{"formula": "4H-SiC", "sg": "P63mc", "case": "O on C's site, 4H polytype, hexagonal (h) C site, charge +2, no free-carrier scattering, 1e20 defects/cm³, averaged over directions", "xc": "HSE06 (partly with r2SCAN force constants) + T-matrix and Boltzmann transport", "remark": "the same calculation in r2SCAN missed its lab check on dopants that give free carriers", "LTC at 300 K with the defect modelled solely by its mass difference ΔM [W/m·K]": 467}